{"formula": "aqueous cleavage of the Ge-Si bond of GeH-Si at a corner of a ten-atom cage cut from silicon and capped with H, as on a (111) face, with Si elsewhere (a cluster model of SiGe) by water", "case": "pure water, 3 explicit water molecules added, direct reaction, no adduct formed", "xc": "PBE0-D3(BJ)/SMD//B3LYP-D4", "remark": "this method missed its lab check; ωB97M-V's barriers for Ge and SiGe are far above those from measured etch rates", "Gibbs energy of activation at 25 °C taken as the largest increase from the reactants or any preceding minimum [kJ mol⁻¹]": 190.4, "lg(k/s⁻¹) per bond from Eyring theory in pure H2O at 25 °C": -20.6}
{"formula": "amorphous SiO2 with 4.1 OH per nm²", "case": "band of the antisymmetric C-H stretch of CH3 bonded to N (mixed with the symmetric C-H stretch of CH3 bonded to C; 7 modes per cell) at the reacting site after the step O-H* + Hf(NEtMe)4 → O-Hf(NEtMe)3* + HNEtMe, 1.5 nm² cell", "xc": "r2SCAN+rVV10", "remark": "such values missed their lab check in r2SCAN+rVV10; one small patch, and a learned potential made the glass; the product may have lower forms", "intensity-weighted average harmonic wavenumber [cm^-1]": 3012, "Morse-corrected vibrational frequency [cm^-1]": 2881, "harmonic vibrational frequency upon H-to-D isotopic substitution [cm^-1]": 2222}
{"formula": "adsorbate-free Ir(111)", "case": "Mo atom (in F5Mo; bonded to 5 F, and to Ir of the surface) of the adsorbed product of the step MoF6 → MoF5* + F*, adsorbate coverage of 0.98 per nm²", "xc": "PBEsol ΔSCF on r2SCAN+rVV10 geometries", "remark": "not checked against measurements; the product may have lower forms; less sure for a transition metal in a compound", "ΔBE(Mo 3d5/2) vs. Mo bonded to 6 F in gas-phase MoF6, after adding the work function Φ of the adsorbate-free surface [eV]": -6.91}
{"formula": "nitrogen substituting for oxygen in amorphous indium gallium zinc oxide (In:Ga:Zn = 4:2:3)", "case": "fourfold O site in the pristine host with Zn at 2.08 Å and In at 2.11, 2.18 and 2.21 Å, E_F = E_C, ½N2 and ½O2 as references", "xc": "HISS", "remark": "a learned potential made the glass; not checked against measurements, and a related check on crystals missed; one site in one model", "defect formation energy, q = +1 [eV]": 6.51, "defect formation energy, q = -1 [eV]": 4.17}
{"formula": "a-Si3N4 slab terminated by NH2 (4.3 nm⁻²) and NH (4.3 nm⁻²)", "case": "reaction N-H* + MoCl5 → N-MoCl4* + HCl at a full inhibitor layer of 1,2-ethanedithiol (bound by ethanedithiol + NH2* → C2H5S2* + NH3; 3.4 per nm²), less one molecule per cell,, simulation cell cross-section 1.16 nm²", "xc": "HSE06-D3(BJ)//r2SCAN+rVV10", "remark": "not checked against measurements; its edge-sharing tetrahedra may be unusually reactive; one patch of a glass that a learned potential made; the reference layer relaxed to a lower form; the slab has a lower form", "E(adsorbed products) − E(separated reactants) [eV]": -0.68}
{"formula": "reduced-density amorphous InGaZnO4 (ρ = 5.24 g cm⁻³)", "case": "O atom (neighbours Zn at 1.90 Å (which has 4 O), In at 2.06 Å (5 O), In at 2.11 Å (4 O); 2.69 Å from the defect) at an O vacancy holding one H (charge 0; as H on metal; the missing O was bonded to 1 In, 1 Ga and 1 Zn; nearest metals Ga at 1.7 Å, Zn at 1.9 Å, Zn at 2.9 Å, In at 3.1 Å and In at 3.6 Å)", "xc": "LAK on r2SCAN geometries", "remark": "not checked against measurements; a learned potential made the glass; it may ionize in a larger cell", "contact hyperfine parameter for O-17 [MHz]": -94.0, "¹⁷O hyperfine coupling A_xx (smallest-magnitude principal value) [MHz]": -85.0, "intermediate-magnitude ¹⁷O A-tensor principal component [MHz]": -85.0, "¹⁷O hyperfine tensor eigenvalue of greatest magnitude [MHz]": -112}
{"formula": "Cl-covered Si(100) at 1.7 Cl atoms/nm², starting from the clean p(2×2) buckled-dimer surface", "case": "reaction Cl(g) → Cl(surface), 1.18 nm^2 surface supercell", "xc": "RPBE//r2SCAN+rVV10", "remark": "r2SCAN+rVV10 missed its lab check on metals", "average reaction energy from zero to this coverage [eV]": -3.67}
{"formula": "freestanding HfO2 membrane with (110) faces and 8 cation layers, derived from the polar oIII polymorph (Pca2_1)", "case": "c as the polar axis, 1 O removed from each side per 36 Å² cell, 2 Cl added for every O removed", "xc": "one-shot HSE06 on r2SCAN+rVV10 orbitals and geometries", "remark": "not checked against measurements; the k-mesh can miss a band edge", "χ (bulk CBM, two-surface average) [eV]": 3.37}